{"formula": "Pd4Ga", "sg": "Cmmm, #65", "case": "in the Pd4Si lattice", "xc": "PET-OMat-S (machine-learned potential)", "lowest optical phonon frequency at Γ (imaginary shown as negative) [cm-1]": 111.1}
{"formula": "L12 TiPd3", "sg": "Pm-3m, #221", "case": "+0.75% (111) biaxial strain", "xc": "MEAM (force field)", "lowest optical phonon frequency at Γ (imaginary shown as negative) [cm-1]": 129.1}
{"formula": "Au2CdSiSe4", "sg": "I-42m, #121", "xc": "GGA-PBEsol", "lowest optical phonon frequency at Γ (imaginary shown as negative) [cm-1]": -25.60}
{"formula": "Al2GaP3", "sg": "R3, #146", "xc": "GGA-PBEsol", "lowest optical phonon frequency at Γ (imaginary shown as negative) [cm-1]": 88.95}
{"formula": "In4Al4NAs7", "sg": "R3m, #160", "xc": "MACE-MPA-0+D3(BJ) (machine-learned potential)", "lowest optical phonon frequency at Γ (imaginary shown as negative) [cm-1]": 23.48}
{"formula": "Ga3NAs2", "sg": "I-4m2, #119", "case": "+1% (001) biaxial strain", "xc": "GGA-PBEsol", "lowest optical phonon frequency at Γ (imaginary shown as negative) [cm-1]": 65.46}
{"formula": "InGa3AsSb3", "sg": "R3m", "case": "-3% biaxial strain in the (0001) plane", "xc": "GGA-PBEsol", "lowest optical phonon frequency at Γ (imaginary shown as negative) [cm-1]": 28.49}
{"formula": "BiSF", "sg": "P63mc, #186", "xc": "GGA-PBEsol", "lowest optical phonon frequency at Γ (imaginary shown as negative) [cm-1]": 30.13, "mean electronic dielectric constant ε∞": 7.470, "direction-averaged n(0)": 2.733, "birefringence (ne − no)": 0.010}